{"formula": "organosilicate glass (SiCOH) with CH3/Si = 2/3 (Si₂₇C₁₈O₄₅H₅₄ model)", "case": "one CO molecule, at the bottleneck of one simulation cell, centered 1.86 Å from the nearest atom of the unperturbed glass, shortest guest–host contact C···H 2.44 Å", "xc": "r²SCAN on r²SCAN+rVV10 geometries", "remark": "not checked against measurements; the glass is a bond-switching model", "permeation activation energy EP (maximum along the most favorable pathway through the glass, measured from the free gas) [eV]": 0.33, "Ea for diffusion (highest transition state on the easiest route through the glass vs. the most stable site) [eV]": 0.38}
{"formula": "Si₃₆N₂₂C₂₈H₅₄ model of a-SiCN:H at 39 at% H", "case": "one Ne atom, at the bottleneck of one simulation cell, centered 2.17 Å from the nearest atom of the unperturbed glass, shortest guest–host contact Ne···H 2.28 Å", "xc": "r²SCAN+rVV10", "remark": "not checked against measurements; the glass is a bond-switching model", "permeation activation energy EP (maximum along the most favorable pathway through the glass, measured from the free gas) [eV]": 0.00, "Ea for diffusion (highest transition state on the easiest route through the glass vs. the most stable site) [eV]": 0.12, "zero-point energy correction to the permeation barrier [eV]": 0.01}
{"formula": "hydrogenated amorphous silicon nitride (SiN:H) with 20% H (modelled as Si44N62H26)", "case": "one N2 molecule, at one cell's bottleneck, in a ring of 9 Si and 9 N atoms, centred 1.68 Å from the nearest atom of the undisturbed glass, closest contact N to H 2.06 Å", "xc": "rev-vdW-DF2 on r²SCAN+rVV10 geometries", "remark": "not checked against measurements; the glass is a bond-switching model; for the intact gas, which may also react with the glass", "permeation activation energy EP (maximum along the most favorable pathway through the glass, measured from the free gas) [eV]": 1.36, "Ea for diffusion (highest transition state on the easiest route through the glass vs. the most stable site) [eV]": 1.74}
{"formula": "OSG (SiCOH) with one methyl group per three Si atoms (modeled as Si₃₀C₁₀O₅₅H₃₀)", "case": "one He atom, at the diffusion-path bottleneck for a single cell, surrounding ring of 13 Si and 13 O, nearest atom of the undisturbed glass 1.6 Å from the centre, closest gas–glass pair He–H at 2.15 Å", "xc": "r²SCAN+rVV10", "remark": "not checked against measurements; the glass is a bond-switching model", "permeation activation energy EP (maximum along the most favorable pathway through the glass, measured from the free gas) [eV]": 0.17, "Ea for diffusion (highest transition state on the easiest route through the glass vs. the most stable site) [eV]": 0.20, "zero-point energy correction to the permeation barrier [eV]": 0.03}
{"formula": "amorphous SiOCN with 11 at.% H (Si₄₀O₄₀N₁₈C₁₀H₁₄ model)", "case": "one CO molecule, one amorphous cell, at its Si7N2O5 ring bottleneck, nearest atom 1.76 Å from the center in the gas-free matrix, minimum penetrant–matrix distance C–O 2.35 Å", "xc": "r²SCAN on r²SCAN+rVV10 geometries", "remark": "not checked against measurements; the glass is a bond-switching model; for the intact gas, which may also react with the glass", "permeation activation energy EP (maximum along the most favorable pathway through the glass, measured from the free gas) [eV]": 2.18, "Ea for diffusion (highest transition state on the easiest route through the glass vs. the most stable site) [eV]": 2.33}
{"formula": "amorphous SiO₂ (densified)", "case": "one NO molecule", "xc": "r²SCAN on r²SCAN+rVV10 geometries", "remark": "not checked against measurements; the glass is a bond-switching model; the search can miss sites where the gas takes an electron or reacts; in some cells a lower path may be missing", "5-cell median of the bottleneck energy on the easiest permeation path through the glass, relative to the permeant in vacuum [eV]": 1.79, "diffusion energy barrier ΔE_diff (top of the easiest pathway through the glass, with the lowest-energy site as zero), median value for 5 cells [eV]": 1.70}
{"formula": "fluorine-doped silicate glass (SiOF) with 7 at% F (Si₃₆F₈O₆₈ supercell)", "case": "one N2 molecule, at the diffusion-path bottleneck for a single cell, surrounding ring of 9 Si and 9 O, nearest atom of the undisturbed glass 1.68 Å from the centre, closest gas–glass pair N–F at 2.48 Å", "xc": "rev-vdW-DF2 on r²SCAN+rVV10 geometries", "remark": "not checked against measurements; the glass is a bond-switching model", "permeation activation energy EP (maximum along the most favorable pathway through the glass, measured from the free gas) [eV]": 0.98, "Ea for diffusion (highest transition state on the easiest route through the glass vs. the most stable site) [eV]": 1.24}
{"formula": "low-k organosilicate glass (SiCOH) with a 1:1 CH3:Si ratio (Si₂₂C₂₂O₃₃H₆₆ supercell)", "case": "one HF molecule, at the bottleneck of one simulation cell, centered 1.2 Å from the nearest atom of the unperturbed glass, shortest guest–host contact H···O 1.58 Å", "xc": "r²SCAN+rVV10", "remark": "not checked against measurements; the glass is a bond-switching model; one of the path's saddles is unconfirmed, so the barrier may be too low; a lower path may be missing", "permeation activation energy EP (maximum along the most favorable pathway through the glass, measured from the free gas) [eV]": -0.23, "Ea for diffusion (highest transition state on the easiest route through the glass vs. the most stable site) [eV]": 0.33, "zero-point energy correction to the permeation barrier [eV]": 0.08}
{"formula": "a-C:H with 36 at.% H (modeled as C₉₆H₅₄)", "case": "one Ne atom, at the bottleneck of one cell, 21-membered C ring, centered 1.44 Å from the nearest atom of the unperturbed glass, shortest contact Ne–H 1.91 Å", "xc": "PBE0-D3(BJ) on r²SCAN+rVV10 geometries", "remark": "not checked against measurements; the glass is a bond-switching model", "permeation activation energy EP (maximum along the most favorable pathway through the glass, measured from the free gas) [eV]": 0.75, "Ea for diffusion (highest transition state on the easiest route through the glass vs. the most stable site) [eV]": 0.84}
{"formula": "amorphous hydrogenated silicon carbide (a-SiC:H) containing 42 at.% hydrogen (Si₄₀C₄₄H₆₀ model)", "case": "one Kr atom, at the bottleneck of one simulation cell, centered 1.53 Å from the nearest atom of the unperturbed glass, shortest guest–host contact Kr···H 2.46 Å", "xc": "rev-vdW-DF2 on r²SCAN+rVV10 geometries", "remark": "not checked against measurements; the glass is a bond-switching model", "permeation activation energy EP (maximum along the most favorable pathway through the glass, measured from the free gas) [eV]": 1.69, "Ea for diffusion (highest transition state on the easiest route through the glass vs. the most stable site) [eV]": 1.73}
{"formula": "borophosphosilicate glass with a 3:2:14 molar ratio of boron to phosphorus to silicon (model composition Si₂₈B₆P₄O₇₅)", "case": "one CO2 molecule, migration bottleneck in a single cell, within a ring of 5 Si, 3 B, 1 P and 9 O, nearest atom of the unperturbed glass 1.69 Å from the center, C–O the shortest contact at 2.37 Å", "xc": "PBE0-D3(BJ) on r²SCAN+rVV10 geometries", "remark": "not checked against measurements; the glass is a bond-switching model", "permeation activation energy EP (maximum along the most favorable pathway through the glass, measured from the free gas) [eV]": 1.44, "Ea for diffusion (highest transition state on the easiest route through the glass vs. the most stable site) [eV]": 1.83}
{"formula": "Si₃₂P₄O₇₄ model of phosphosilicate glass with one phosphorus atom per eight silicon atoms", "case": "one HCl molecule, one amorphous cell, at its Si8P2O10 ring bottleneck, nearest atom 2.03 Å from the center in the gas-free matrix, minimum penetrant–matrix distance H–O 1.36 Å", "xc": "rev-vdW-DF2 on r²SCAN+rVV10 geometries", "remark": "not checked against measurements; the glass is a bond-switching model; for the intact gas, which may also react with the glass", "permeation activation energy EP (maximum along the most favorable pathway through the glass, measured from the free gas) [eV]": 0.69, "Ea for diffusion (highest transition state on the easiest route through the glass vs. the most stable site) [eV]": 1.15}
{"formula": "amorphous phase of MgSiO₃", "case": "one H2 molecule", "xc": "r²SCAN+rVV10", "remark": "not checked against measurements; a learned potential made the glass; in some cells counted from a lower form of the glass, or a lower path may be missing", "5-cell median of the bottleneck energy on the easiest permeation path through the glass, relative to the permeant in vacuum [eV]": 1.31, "E_top − E_gas for permeation, ZPE included (highest point of the easiest path through the glass above the free-gas level, 5-cell median) [eV]": 1.50, "diffusion energy barrier ΔE_diff (top of the easiest pathway through the glass, with the lowest-energy site as zero), median value for 5 cells [eV]": 1.29, "diffusion activation barrier ED with zero-point vibrational energy (deepest well to the highest point on the easiest path through the amorphous matrix, median for 5 cells) [eV]": 1.33}